amorphous Ga-Zn oxide (Ga:Zn = 1:1), Ga atom (bonded to 4 O; 3.84 Å from the defect) at an O vacancy holding two H (charge 0; as two H on metals; the missing O was bonded to 2 Ga and 1 Zn; nearest metals Ga at 1.8 Å, Ga at 2.1 Å, Zn at 2.1 Å, Ga at 3.5 Å and Zn at 3.7 Å); r²SCAN (remark: such values missed their lab check; a learned potential made the glass); nuclear quadrupole coupling constant C_Q of ⁷¹Ga -24.1 MHz; electric field gradient asymmetry parameter 0.37
amorphous Ga₂O₃, Ga atom (bonded to 4 O at 1.82 to 1.88 Å) (the higher in coupling of 2 such), sample 6, generated by quenching, no defect introduced; r²SCAN (remark: such values missed their lab check; a learned potential made the glass); nuclear quadrupole coupling constant C_Q of ⁷¹Ga 13.4 MHz; electric field gradient asymmetry parameter 0.58
non-crystalline In–Ga–Zn oxide with [In]:[Ga]:[Zn] = 1:4:1, Ga atom (bonded to 4 O at 1.82 to 1.86 Å) (the highest in coupling of 3 such), sample 5, generated by quenching, no defect introduced; HSE06 on r2SCAN geometries (remark: such values missed their lab check; a learned potential made the glass); nuclear quadrupole coupling constant C_Q of ⁷¹Ga 14.9 MHz
amorphous Ga-Zn-O with Ga:Zn = 5:1, Ga atom (bonded to 5 O at 1.85 to 2.05 Å), sample 8, generated by quenching, no defect introduced; r²SCAN (remark: such values missed their lab check; a learned potential made the glass); nuclear quadrupole coupling constant C_Q of ⁷¹Ga 4.7 MHz; electric field gradient asymmetry parameter 0.21
amorphous Ga-Zn oxide (Ga:Zn = 2:1), Ga atom (bonded to 4 O; 3.78 Å from the defect) at interstitial H (charge -1; as H on metal; nearest metals Ga at 1.7 Å, Ga at 1.8 Å, Zn at 2.7 Å, Zn at 3.0 Å and Ga at 3.1 Å); r²SCAN (remark: such values missed their lab check; a learned potential made the glass; usually not the lowest form at this charge); nuclear quadrupole coupling constant C_Q of ⁷¹Ga -16.2 MHz; electric field gradient asymmetry parameter 0.77